CoAuPb4 [I422] by PBEsol => volume 23.3 Å³ per atom